HfZrO4 (space group Pc), F on O's site next to Si on Hf's site, polar orthorhombic phase, Hf and Zr in alternate (001) planes, charge 0, spin 1/2, on the O site with 2 Hf and 1 Zr at a mean 2.11 Å, about C1 symmetry, nucleus: Si with 3 O at 1.68 to 1.72 Å, part of the defect and with the most spin | HSE (remark: this charge is never the stable one; the isotropic part lacks core polarization) | ²⁹Si A-tensor principal component of least magnitude: -1588 MHz | ²⁹Si A-tensor principal component of second-largest magnitude: -1591 MHz | largest-magnitude principal component of A(²⁹Si): -1764 MHz
HfO2/SiO2 on a (110)-oriented silicon substrate, Si atom (bonded to 3 O at 1.63 to 1.73 Å; 1.4 Å from the defect's centre; 0.9 Å into the amorphous SiO2 from the SiO2/HfO2 interface nearest the channel's upper face) at an O vacancy (charge 0; 1.0 Å into the amorphous SiO2 from the SiO2/HfO2 interface nearest the channel's upper face) in a stack | PBEsol ΔSCF on HSE06 geometries (remark: atoms' shifts narrowly missed their lab check; one small model of the interface; the frozen core made Si's shifts 12% too large in test molecules) | Si 2p core-level shift (CLS) referenced to the same atom in the defect-free cell: -1.16 eV | initial-state term of ΔEB(Si 2p) relative to the same atom in the defect-free model: -0.62 eV | core-hole screening contribution to the Si 2p shift with respect to the same atom in the absence of the defect: -0.54 eV
silanol-terminated alpha-cristobalite SiO2 (101) surface, 4.9 OH nm⁻², all single silanols, etch step (*O)3Si(OH) + HF(g) + NH3(g) → (*O)2SiF(OH) + *OH + NH3(g) (HF breaking the Si-O back bond, with NH3 as the proton's relay), 1.63 nm² cell | HSE06-D3(BJ)//r2SCAN+rVV10 (remark: r2SCAN+rVV10 missed its lab check on barriers; a barrierless path may exist; a higher saddle may lie on the way; the product is barely a minimum; the saddle covers only a later part of the step; the saddle covers only part of the step) | reverse activation energy from the adsorbed products: 0.01 eV
clean (001)-oriented monoclinic HfO2 surface, surface O atom (bonded to 2 Hf, and to Si of the adsorbate; 0.1 Å above the adsorbate-free surface's top heavy atom) beside reacted SiHMe3 (split into C3H9Si (on Hf and O) and H (on Hf)), coverage 0.95 per nm² | HSE06 ΔSCF on r2SCAN+rVV10 geometries (remark: its lab check passed, but had no case like this; the surface is metastable, as it has a lower form; other products may be lower) | O 1s binding energy (referenced to the vacuum level of the adsorbate-free surface, calibrated to one measured line): 536.96 eV | XPS chemical shift of O 1s from the substrate component: 0.91 eV
the reaction SiH4* → SiH3* + H* on Si-terminated NiSi2(111) precovered with 13.0 Ni per nm², 1.15 nm² cell | r2SCAN+rVV10//rev-vdW-DF2 (remark: the same calculation in rev-vdW-DF2 missed its lab check on clean surfaces' barriers) | activation energy from the adsorbed reactant: 0.11 eV | activation energy of the reverse reaction from the separately adsorbed products: 0.75 eV | energy of the activated complex relative to the reactant in the gas phase: -1.80 eV
monoclinic (P21/c) Hf0.5Zr0.5O2 with La on 6.25% of the cation sites, Y on 6.25% of the cation sites and compensating vacancies on 3.12% of the O sites, stress-free, one quasi-random Hf14Zr14La2Y2O62 cell | GGA-PBEsol (remark: not checked against measurements) | average high-frequency dielectric constant ε∞: 5.03
gas-phase dissociative electron attachment e⁻ + Ti(NMe2)3(O2CH) → Ti(NMe2)3 + O2CH⁻ | PBE0-D3(BJ)//ωB97X-D3(BJ) (remark: not checked against measurements) | thermochemical reaction threshold ΔE(0 K): 1.45 eV
N dangling bond + H, backed by two Si, near the interface of Si3N4 on polar Al0.25Ga0.75N faces, 5.3 Å into the amorphous Si3N4 from interface 1, the metal face, (0001), of Al0.25Ga0.75N against Si3N4 | HISS (remark: one site in one model; a lower structure may be missing; a form with H as a separate proton is probably lower; not checked against measurements) | energy gain on capture of a free H atom (positive if bound) without change of the charge state 0: 4.49 eV | energy released on binding a free H atom when EF lies at the top of the Al0.25Ga0.75N valence band: 2.12 eV
3C-SiC (space group F-43m) doped with 1.5×10²¹ cm⁻³ S occupying 3.12% of the Si sites, periodic array of neutral dopants, at the undoped r2SCAN lattice, site symmetry 3m, no spin-orbit coupling | TASK on r2SCAN geometries (remark: not checked against measurements; one dopant per cell can't show mixed charge states) | number of free charge carriers in the host bands per impurity atom: 0.00
clean Ta(110) single-crystal surface, ordered monolayer of the alkyne C20H38 (R-C≡CH → RCC* + ½ H2, R = octadecyl), 3.72 molecules per nm², 2 per cell | rev-vdW-DF2 | number of gauche defects in the chains: 0 per cell | average number of bonds formed with the substrate: 6 per molecule | mean bonding distance between carbon in the molecule and tantalum in the surface: 2.24 Å
amorphous In-Ga-Zn oxide (In:Ga:Zn = 1:3:2), Zn atom (bonded to 4 O; 2.86 Å from the defect) at an O vacancy holding two H (charge +2; as one H on metal and a hydroxyl; the missing O was bonded to 1 Ga and 3 Zn; nearest metals Zn at 1.8 Å, Zn at 1.9 Å, Ga at 2.2 Å, Zn at 2.9 Å and Ga at 3.3 Å) | r²SCAN (remark: such values missed their lab check; a learned potential made the glass) | C_Q (e²qQ/h) of ⁶⁷Zn: 15.5 MHz | EFG asymmetry parameter η: 0.72
GaN, nitrogen vacancy defect next to germanium replacing gallium (Vac_N–Ge_Ga), net spin 1 μB at charge +1 and 0 μB at charge 0 | HISS | configuration-coordinate difference ΔQ between the q = +1 and q = 0 equilibrium geometries: 2.13 amu^½ Å | largest single-atom relaxation between charge states +1 and 0: 0.12 Å